Cu2GeS3 [No. 43]
functional: DFT (PBEsol)
E_f: -0.37 eV atom⁻¹
observed: Cu2GeS3 (Cc): formation enthalpy = -213.7 kJ/mol (298 K, EMF)

Pd5Y2SiGe [No. 99]
functional: DFT-LDA
E_f: -0.95 eV atom⁻¹

ordered Cs0.2Rb0.8I [No. 166]
functional: PET-OMat-S (machine-learned potential)
E_f: -1.62 eV atom⁻¹

Ni2PdSi2 [No. 127]
functional: HSE06 hybrid DFT
E_f: -0.63 eV atom⁻¹

OsAcRb2O6 [No. 225]
functional: DFT (PBEsol)
E_f: -1.93 eV atom⁻¹

Al6AgSr [No. 123]
functional: DFT (PBEsol)
E_f: -0.16 eV atom⁻¹

Rh9TaNp2 [No. 164]
functional: DFT-LDA
E_f: -0.38 eV atom⁻¹

Li2BeSiSe4 [I-4]
functional: DFT (PBEsol)
E_f: -0.86 eV atom⁻¹

RuCo3Zr4Si4 [No. 2]
functional: HSE06 hybrid DFT
remark: doubtful: it includes the strain energy of another functional's geometry
E_f: -0.76 eV atom⁻¹

Cd8O2SeS5 [No. 6]
functional: WC
remark: doubtful: it includes the strain energy of another functional's geometry
E_f: -0.72 eV atom⁻¹

H8N2IBr [No. 99]
functional: RPA@r²SCAN
E_f: -0.49 eV atom⁻¹

Zn4Hg2S2Te3Se [No. 8]
functional: r2SCAN meta-GGA
remark: doubtful: it includes the strain energy of another functional's geometry
E_f: -0.50 eV atom⁻¹

Zn4Hg4SeSTe6 [Cm]
functional: BEEF-vdW
E_f: -0.27 eV atom⁻¹

Zn6IrCa2 [No. 164]
functional: DFT (PBEsol)
E_f: -0.29 eV atom⁻¹

HfNb3O8 [No. 47]
functional: r2SCAN meta-GGA
E_f: -3.03 eV atom⁻¹

Ru4MoHf5 [No. 123]
functional: HSE06 hybrid DFT
remark: doubtful: it includes the strain energy of another functional's geometry
E_f: -0.79 eV atom⁻¹

InAg2Au [No. 164]
functional: r²SCAN+rVV10
E_f: 0.01 eV atom⁻¹

YScCu2O2TeSe [Imm2]
functional: MS0
remark: doubtful: it includes the strain energy of another functional's geometry
E_f: -1.93 eV atom⁻¹

Sn3PbSr2Se9 [No. 5]
functional: r2SCAN meta-GGA
remark: doubtful: it includes the strain energy of another functional's geometry
E_f: -0.76 eV atom⁻¹

Al3In3P2As4 [No. 21]
functional: PET-OMAD-S (machine-learned potential)
E_f: -0.33 eV atom⁻¹

Li2CaBr4 [C2/m]
functional: r2SCAN meta-GGA
E_f: -2.08 eV atom⁻¹

NbCaO3 [No. 161]
functional: r2SCAN meta-GGA
E_f: -3.04 eV atom⁻¹

Ga4Al5InP4Sb6 [Cm]
functional: PET-OMat-S (machine-learned potential)
E_f: -0.22 eV atom⁻¹

BeCdSe2 [Pna21]
functional: PET-OMat-S (machine-learned potential)
E_f: -0.69 eV atom⁻¹

Al2Ni3PdHf2 [No. 156]
functional: HSE06 hybrid DFT
remark: doubtful: it includes the strain energy of another functional's geometry
E_f: -0.73 eV atom⁻¹

Cu2MgBa [No. 166]
functional: r²SCAN+SOC
E_f: -0.03 eV atom⁻¹

Ag2MnCr2S6 [C2/m]
functional: DFT (PBEsol)
E_f: -0.49 eV atom⁻¹

Hf2ZrTiGe4O16 [Pmm2]
functional: r2SCAN meta-GGA
E_f: -2.70 eV atom⁻¹

Al2Zn2Sm [No. 139]
functional: SevenNet-l3i5 (machine-learned potential)
remark: not the ground state
E_f: -0.45 eV atom⁻¹

MnFeGe [Pmmn]
functional: SevenNet-l3i5 (machine-learned potential)
E_f: -0.13 eV atom⁻¹

Sn2AuAgSc2S8 [No. 44]
functional: DFT-LDA
remark: doubtful: it includes the strain energy of another functional's geometry
E_f: -0.96 eV atom⁻¹

Lu2Ge2O7 [No. 12]
functional: MACE-MPA-0 (machine-learned potential)
E_f: -2.82 eV atom⁻¹